Simulation summary

In3Sn in Pm-3m, (111) surface, 10.8 Å film
functional: r²SCAN+SOC
surface energy γ: 0.36 J m-2

ZrTa2WC4 in #119, neutral Zr vacancy, cell size N_atoms = 32
functional: optPBE-vdW
electronic DOS in a window of about ±0.4 eV centered on the Fermi energy: 0.279 states/eV per atom

rutile-type IrO2, substitutional Ga on the Ir site, 1-in-8 replacement
functional: r2SCAN
substitution energy: -2.69 eV

Ca3Ga3Si2TaO14 in #150, substitutional N on the O site (next to 1 Ga and 1 Si), 1-in-28 replacement
functional: SOGGA11-X
remark: doubtful
theoretical largest gap near EF: 5.183 eV

YIrPtSi2 (100) in #129, 6.1-Å-thick slab
functional: HSE12
E_vac − EF: 4.32 eV

SrPdRuGe2 in I-4m2, neutral Ru vacancy, 25-atom cell
functional: r2SCAN
mean outward relaxation of the nearest neighbours around the defect: -0.082 angstrom
max. displacement of host atoms: 0.129 angstrom

CoNi3Cu2, (0001) film, about 12 Å thick
functional: HSE06
remark: doubtful: the run may have ended in a false, metastable or unconverged electronic or spin state
E_vac − EF: 5.33 eV

CaPd6Bi in P4/mmm, Ti substituting for Ca, 1 in 4
functional: HSE06
remark: doubtful
substitution energy: -0.34 eV

TiW2NbO8 in #65
functional: MS1
remark: doubtful: it includes the strain energy of another functional's geometry
ΔHf: -2.34 eV atom⁻¹

In2Ga4AsSb5 in #156, substitutional Se on the Sb site (site 3 of 5), 1-in-15 replacement
functional: r2SCAN
lattice parameter a: 4.372 angstrom
unit-cell parameter c: 21.56 angstrom
mean dopant-site bond length (CN = 4): 2.700 angstrom
volumetric strain based on volume per atom: -0.438 %

Tl3OAt (11-20) in #194, 10.8-Å-thick slab
functional: PBEsol
theoretical Eg^dir: 1.352 eV

Sc2Rh4ZnAgB in #107
functional: r2SCAN
crystal density: 8.720 g/cc
mean distance to the closest neighbouring atom: 2.242 angstrom
lattice parameter a: 5.879 angstrom
unit-cell parameter c: 7.553 angstrom
average Zn nearest-neighbor distance: 2.159 angstrom
average Ag nearest-neighbor distance: 2.141 angstrom

SrMg2PtGe in #107, neutral native Pt interstitial, cell size N_atoms = 25
functional: r2SCAN
electronic DOS in a window of about ±0.4 eV centered on the Fermi energy: 0.415 states/eV per atom

VNiGa in #107, neutral antisite Ni on the vanadium sublattice, 27-site supercell, all Δμ = 0 relative to the elemental phases
functional: r²SCAN+rVV10
ΔEf: 0.60 eV

SbSeO, substitutional Pb on the Sb site in a sheet, 1-in-10 replacement
functional: MACE-MPA-0 (machine-learned potential)
substitution energy: -0.28 eV

Hf6Ir5Rh in #2
functional: rev-vdW-DF2
electronic DOS in a window of about ±0.4 eV centered on the Fermi energy: 0.474 states/eV per atom